Calculated properties

When CdHgZn3Se5(100) surface in Imm2 (thickness t = 8.2 Å) is calculated with DFT (r2SCAN), the E_vac − E_CBM is 4.1 eV.
When Ru4Ni(010) surface in Immm (thickness t = 5.5 Å) is calculated with hybrid DFT (HSE06), the WF is 4.9 eV.
When Ta on the Ti site in ZrTi2Pt9 in P4/mmm (on 1 of 4 sublattice sites) is calculated with PET-OMat-S (machine-learned potential), the substitutional energy is 1.0 eV.
When the (11-20) surface of BaPdP in P-6m2 (10.4 Å film) is calculated with PET-MAD-S 1.6 (machine-learned potential), the surface energy per unit area is 0.9 J/m2.